Compound; Symmetry; Case; Functional; Remark; Result
otherwise H-terminated Ge(001)-(2×1); -; reaction Si2Cl6(g) → SiCl3* + SiCl3* (dissociative adsorption) at the two atoms of one dimer (bare Ge and bare Ge), 2.56 nm² cell; RPBE//r2SCAN+rVV10; not checked against measurements; adsorption energy before reaction (negative if bound) 0.67 eV
am-Ga2O3; -; "O atom (bonded to 3 Ga; 3.22 Å from the defect) at interstitial H (charge -1; as a hydroxyl; nearest metals Ga at 2.4 Å, Ga at 2.5 Å, Ga at 2.6 Å, Ga at 2.6 Å and Ga at 2.9 Å)"; DFT-r2SCAN; "not checked against measurements; a learned potential made the glass; metals trap two of the electrons; includes a lasting rearrangement of the glass; without the cell's charged background, about 0.2 eV higher per unit of positive charge; with the core hole its sign may differ"; "initial-state O 1s binding energy relative to the average for oxygen in the defect-free film 0.10 eV; O 1s binding energy shift in the initial-state approximation, relative to the same atom without the defect 0.23 eV"
α-Al2O3; -; vacancy-carbon pair (V_{O}–C_{O}), net spin 1 μB at charge -1 and 0 μB at charge -2, in a metastable form at charge -1; HISS; this method missed its lab check; "(-1/-2) CTL above the VBM 5.57 eV; (-1/-2) CTL below the CBM 3.88 eV"
GeSe in non-crystalline form; -; reaction Ge-Ge + HCl → Ge-Cl + H-Ge of one molecule with one Ge-Ge bond, at one 2.59 Å bond picked for a low product, with the attacked Ge bonded to 2 Se and 1 Ge, and the leaving Ge to 3 Se and 1 Ge at angles of 107°, 116° and 122° to the bond; PBE0-D3(BJ) on r2SCAN+rVV10 geometries; a learned potential made the glass; theoretical supercell bandgap at the Γ point prior to insertion of the molecule 1.97 eV
hydroxylated wz-ZnO(0001) (5.6 μ-OH nm⁻²); -; Si atom (bonded to 3 H and Si, and to O of the surface) of intact adsorbed Si2H6, coverage 0.92 per nm²; r2SCAN on r2SCAN+rVV10 geometries; "the slab has an unscreened polarization field; at best metastable, as a reacted form is lower; a bond of the surface opens"; "Q_Bader of Si (ground state) 2.56 e; final-state Bader charge of Si, including the core-hole charge 1.49 e; ΔN_Bader of the adsorbate (core-hole state minus ground state, overestimates charge transfer) 0.40"
rock-salt ZrN; -; platinum dopant on a zirconium site; RPBE; not checked against measurements; "V_rel 5.4 Å^3; (dE_f/dε_∥)_min over orientations, (001) biaxial strain, tension positive -148 meV/%; largest (most positive or least negative) strain derivative of the formation energy among defect orientations, (001) biaxial tension -114 meV/%; dE_f/dε for uniaxial stress ∥ [100] (ε > 0 in tension, min. over orientations) -61 meV/%; highest slope of formation energy vs. tensile strain among defect orientations, uniaxial stress along [100] -33 meV/%"
excess nitrogen atom in a-W2C; -; in one cell, at the highest saddle of the easiest endless path, with nearby atoms C 1.84, W 2.05, W 2.07, W 2.11, W 2.13, W 2.59 Å away, without zero-point energy; DFT-r2SCAN; "not checked against measurements; for H in metallic glasses such barriers are mostly above the measured ones; a learned potential made the glass"; "activation energy for permeation per atom relative to N2 gas 1.49 eV; diffusion barrier 2.78 eV"
Ni2Si; #62; vacancy-assisted tungsten migration, on Ni's site, paired with a vacancy of Ni, axes b < a < c; optB86b-vdW on r2SCAN geometries; not checked against measurements; solute–vacancy binding enthalpy at 0 K (positive when the pair is bound) 0.15 eV
amorphous indium-zinc oxide (2:1 In:Zn); -; "In atom (bonded to 6 O; 3.79 Å from the defect) at an O vacancy (charge 0; the missing O was bonded to 4 In; nearest metals In at 2.0 Å, In at 2.0 Å, In at 2.5 Å, In at 2.6 Å and In at 3.3 Å)"; DFT-r2SCAN; "not checked against measurements; a learned potential made the glass; it may ionize in a larger cell; includes a lasting rearrangement of the glass; with the core hole its sign may differ"; "initial-state In 1s binding energy relative to the average for indium in the defect-free film 0.15 eV; In 1s binding energy shift in the initial-state approximation, relative to the same atom without the defect 0.14 eV"
monoclinic ZrO2; #14; gallium-fluorine pair (Ga_{Zr}–F_{O}), charge 0, on the O site with 3 Zr at 2.05 to 2.16 Å; DFT-r2SCAN; -; "Bader charge of one O atom 3.3 Å from the defect center (lower value of the 2 types at that distance) -1.36 e; net Bader charge of one oxygen atom located 3.3 Å from the center of the defect, for the higher-valued of 2 kinds of site there -1.30 e; Bader charge on a single O atom at 3.6 Å from the defect centre -1.36 e; O Bader charge averaged over 2 atoms of the type with the lower signed value among 2 types 3.7 Å from the defect center -1.33 e; net Bader charge of one oxygen atom located 3.7 Å from the center of the defect, for the higher-valued of 2 kinds of site there -1.30 e; Bader charge on a single Zr atom at 3.8 Å from the defect centre 2.67 e"
zinc-blende AlAs; -; indium interstitial, in the lowest form on its migration path; DD-r2SCAN; "a rival form or path lies close; not checked against measurements"; isotropic elastic dipole in charge state +1 with the Fermi level at the VBM (positive for lattice expansion) 11.9 eV
TiN; #225; vacancy-assisted iridium migration, on N's site, paired with a vacancy of N; RPBE on r2SCAN geometries; the same calculation in r2SCAN missed its lab check; Q at fixed vacancy concentration 2.75 eV
monoclinic HfO2; #14; yttrium-nitrogen pair (Y_{Hf}–N_{O}), charge +3, spin 1/2, on the O site with 3 Hf at a mean 2.08 Å, about C1 symmetry, nucleus: Y with 6 O at 2.11 to 2.30 Å and 1 N at 2.95 Å, part of the defect, 2.95 Å from the atom with the most spin; DFT-HSE06; the isotropic part lacks core polarization; "smallest-magnitude principal value of the ⁸⁹Y hyperfine tensor 0.57 MHz; ⁸⁹Y hyperfine A-tensor eigenvalue of second-largest magnitude 0.91 MHz; largest-magnitude principal component of A(⁸⁹Y) 0.99 MHz"
gaseous SiH(N(CH3)2)2(NHNH2); -; -; ωB97X-D3(BJ); -; dipole moment μ 1.36 D
amorphous oxide with a metal composition of In:Ga:Zn = 1:3:6; -; "O atom (bonded to 1 Ga and 3 Zn; 3.17 Å from the defect) at an O vacancy holding two H (charge +2; as one H on metal and a hydroxyl; the missing O was bonded to 4 Zn; nearest metals Zn at 1.8 Å, Zn at 2.1 Å, Zn at 2.7 Å, Zn at 2.9 Å and Ga at 3.5 Å)"; HSE06 on r2SCAN geometries; "such values missed their lab check; a learned potential made the glass"; C_Q(¹⁷O) -0.74 MHz
bare InP(110); -; "reaction Al(CH3)3(g) → Al(CH3)2* + CH3* (dissociative adsorption; Al(CH3)2 goes to the P atom and CH3 to the In atom) at two top atoms that face each other across a trough (bare In and bare P), 1.47 nm² cell"; HSE06-D3(BJ)//r2SCAN+rVV10; its k-points omit Γ, so the gap may be too wide; "theoretical thin-slab E_g including surface states prior to reaction 2.37 eV; vacuum-aligned highest occupied eigenvalue of the initial slab -5.83 eV; lowest unoccupied energy level of the starting slab with respect to vacuum -3.46 eV"
α-cristobalite SiO2(101) with 4.9 single silanols per nm²; -; "band of the symmetric Si-O stretch of O bonded to two Si (mixed with the symmetric Si-C stretch of CH3 bonded to Si; motion of the slab's own bonds; one mode per cell) at the reacting site after the step O-H* + SiMe2(NMe2)2 → O-SiMe2(NMe2)* + HNMe2, 1.6 nm² cell"; DFT-PBEsol; "such values missed their lab check in r2SCAN+rVV10; the product may have lower forms; less sure, as it couples to atoms that were held"; ω_harm 705 cm-1
Cl-precovered (10.3 atoms/nm²), Si-terminated C54-TiSi2(111) with adsorbed SiH3N(CH3)2; -; 1.36 nm² cell; r2SCAN+rVV10//rev-vdW-DF2; "the same calculation in rev-vdW-DF2 missed its lab check on clean surfaces; the surface itself rearranges; the layer rearranges into a lower form than its reference; it may split as it lands; an adsorbed state may be short-lived; the layer has a lower arrangement that the search missed; may include a further rebuilding of the surface; it binds differently on the clean surface"; ΔE_ads relative to the clean surface (positive = weaker adsorption) 0.71 eV
substitutional zinc (Zn_Al) near the interface in an amorphous Al2O3-on-InGa3Zn2O8 stack, both layers amorphous; -; 1.5 Å into the amorphous Al2O3 from interface 1, at a site bonded to 4 O; HISS; "one site in one model; the same calculation in HSE06 missed its lab check"; Fermi level above the amorphous InGa3Zn2O8 VBM at which charge states 0 and -1 have equal formation energy 1.18 eV
the gas-phase reaction Mo(cyclo[CH2CHCHCHCHCHCH])(CO)2 + Si(CH3)(OSiH3)3 → Mo(cyclo[CH2CHCHCHCHCHCH])(Si(OSiH3)3)(CH3)(CO)2; -; "second reactant: a molecular model of a methyl; surface modeled: a low-k organosilicate"; PBE0-D3(BJ)//ωB97X-D3(BJ); "not checked against measurements; the path may end in a higher isomer of the product"; 298 K reaction enthalpy -24.7 kJ/mol
thermally activated ALD of Ir on the (100) face of iridium by dosing (EtCp)Ir(1,3-CHD) and then NH3; -; doses: 10 Pa for 2 s then 100 Pa for 10 s, with 5 s purges, chd: 1,3-cyclohexadiene; a mean-field microkinetic model on rev-vdW-DF2 (worse than guessing on published processes); "this model missed its lab check; the model has no sink for the precursor's carbon, so any that stays limits growth; no growth of Ir, with solid C favoured; that may be false, as this functional puts deposition too far uphill"; "net Ir deposition per ALD cycle at 100 °C 0.00 atoms/nm²; net Ir deposition per ALD cycle at 200 °C 0.00 atoms/nm²; net Ir deposition per ALD cycle at 300 °C 0.00 atoms/nm²"
cubic Sc2O3; -; nitrogen dopant on an oxygen site, net spin 0 μB at charge +1 and 1 μB at charge 0; HSE06 + one-dimensional multiphonon theory; "a lower electronic state was found; the carrier changes its orbital on the way; one vibration describes it poorly; near or past the s-wave limit, so it only shows fast capture; such values missed their lab check badly, and real capture can be far faster"; "hole capture cross-section σ_p at 300 K via direct multiphonon emission, defect charge q = 0 before capture 6.1e-15 cm²; hole capture cross-section σ_p at 150 K via direct multiphonon emission, defect charge q = 0 before capture 6.1e-15 cm²; hole capture cross-section σ_p at 450 K via direct multiphonon emission, defect charge q = 0 before capture 6.8e-15 cm²; C_p (300 K, direct multiphonon capture, defect charge q = 0 before capture) 2.7e-08 cm³/s; apparent activation energy E_σ for hole capture at charge 0, from the cross-section near 300 K 0.01 eV"
HfSi2; Cmcm; C49 structure, axes c < a < b, in tension along [100], other stresses relaxed; DFT-r2SCAN; past the first instability in r2SCAN; "energy relative to the unstrained structure at 12.5% tensile strain 133.0 meV per atom; energy relative to the unstrained structure at 15% tensile strain 182.0 meV per atom; energy relative to the unstrained structure at 17.5% tensile strain 234.4 meV per atom; energy relative to the unstrained structure at 20% tensile strain 289.0 meV per atom; energy relative to the unstrained structure at 22.5% tensile strain 344.0 meV per atom; energy relative to the unstrained structure at 23.8% tensile strain 371.0 meV per atom"
amorphous InGaZnO4; -; "O atom (bonded to 4 Zn; 2.85 Å from the defect) at an O vacancy with one H 2.2 Å away (charge -1; as H on metal; the missing O was bonded to 1 Ga and 2 Zn; the metals nearest to the vacant site are Zn at 1.6 Å, Ga at 1.7 Å, Zn at 1.7 Å, Zn at 2.7 Å and Zn at 3.3 Å)"; LAK on r2SCAN geometries; "such values missed their lab check; a learned potential made the glass; it may ionize in a larger cell; metals trap two of the electrons, and in HSE06 such forms are almost never as stable as charge +1"; C_Q(¹⁷O) -1.36 MHz